Simulation summary

r²SCAN gives the Hf_Y–Hf_Y center in cubic Y2O3 (Ia-3) (q = 0, 6-fold coordinated Y site, host Y–O bond lengths 2.25–2.33 Å) (remark: such values missed their lab check, which had only other elements) an initial-state Y 3d binding-energy shift from the perfect crystal (one atom 2.9 Å from the defect's centre) of 0.21 eV, an initial-state Y 3d binding-energy shift from the perfect crystal (one atom 5.0 Å from the defect's centre) of 0.08 eV and an initial-state Y 3d binding-energy shift from the perfect crystal (one atom 5.7 Å from the defect's centre) of -0.23 eV.